Formula, Symmetry, Theory, Result
pyrochlore Hg₂Ni₂OF₆, -, r²SCAN+U, field gradient Vzz (Hg) -28.7 ×10²¹ V/m²; field gradient's asymmetry (Hg) 0.00; quadrupole coupling size (Hg) 269 MHz; highest NQR line (Hg) 134 MHz; field gradient Vzz (Ni) 0.161 ×10²¹ V/m²; field gradient's asymmetry (Ni) 0.31
SrAuGa₄, Cmcm, DFT-r2SCAN, field gradient Vzz (Au) 3.17 ×10²¹ V/m²; field gradient's asymmetry (Au) 0.15
YPd₂Au, P4/mmm, DFT-r2SCAN, field gradient Vzz (Au) -14.8 ×10²¹ V/m²; field gradient's asymmetry (Au) 0.00; quadrupole coupling size (Au) 196 MHz; highest NQR line (Au) 97.9 MHz
La₆PdAu₂N, P2₁/c, DFT-r2SCAN, field gradient Vzz (Au) 16.4 ×10²¹ V/m²; field gradient's asymmetry (Au) 0.84; quadrupole coupling size (Au) 217 MHz; highest NQR line (Au) 121 MHz
Y₃NiIr₂Al₃, P-62m, DFT-r2SCAN, field gradient Vzz (Ir) 27.0 ×10²¹ V/m²; field gradient's asymmetry (Ir) 0.00; quadrupole coupling size (Ir) 532 MHz; highest NQR line (Ir) 266 MHz
Cs₂OsBr₂F₄, Fmmm, r²SCAN+rVV10, field gradient Vzz (Os) 28.4 ×10²¹ V/m²; field gradient's asymmetry (Os) 0.29
MgPt₂Cu, I4/mmm, DFT-r2SCAN, field gradient Vzz (Pt) 17.0 ×10²¹ V/m²; field gradient's asymmetry (Pt) 0.00
Sc₂Pt₂Ga, C2/c, DFT-r2SCAN, field gradient Vzz (Pt) 34.5 ×10²¹ V/m²; field gradient's asymmetry (Pt) 0.67
Rb₄AuOBr, I4mm, r²SCAN+rVV10, field gradient Vzz (Au) -1.04 ×10²¹ V/m²; field gradient's asymmetry (Au) 0.00; quadrupole coupling size (Au) 13.7 MHz; highest NQR line (Au) 6.87 MHz
IrPt₆Zn, C2/m, DFT-r2SCAN, field gradient Vzz (Ir) 3.44 ×10²¹ V/m²; field gradient's asymmetry (Ir) 0.96; quadrupole coupling size (Ir) 67.9 MHz; highest NQR line (Ir) 38.8 MHz
Pd₉Pt₂Bi, P4/mmm, DFT-r2SCAN, field gradient Vzz (Pt) -2.42 ×10²¹ V/m²; field gradient's asymmetry (Pt) 0.00
La₇IrI₁₂, R-3, r²SCAN+rVV10, field gradient Vzz (Ir) 46.4 ×10²¹ V/m²; field gradient's asymmetry (Ir) 0.25; quadrupole coupling size (Ir) 916 MHz; highest NQR line (Ir) 463 MHz
PtSn4, P4/nbm, DFT-r2SCAN, field gradient Vzz (Pt) 6.00 ×10²¹ V/m²; field gradient's asymmetry (Pt) 0.00
Mo₂Rh₅Ir, Amm2, DFT-r2SCAN, field gradient Vzz (Ir) -4.35 ×10²¹ V/m²; field gradient's asymmetry (Ir) 0.66; quadrupole coupling size (Ir) 85.8 MHz; highest NQR line (Ir) 45.9 MHz
Mn₂PtSb₆, P-31m, DFT-r2SCAN, field gradient Vzz (Pt) -2.40 ×10²¹ V/m²; field gradient's asymmetry (Pt) 0.00
Y₂AuGa₈, P4/mmm, DFT-r2SCAN, field gradient Vzz (Au) 3.62 ×10²¹ V/m²; field gradient's asymmetry (Au) 0.00; quadrupole coupling size (Au) 47.9 MHz; highest NQR line (Au) 23.9 MHz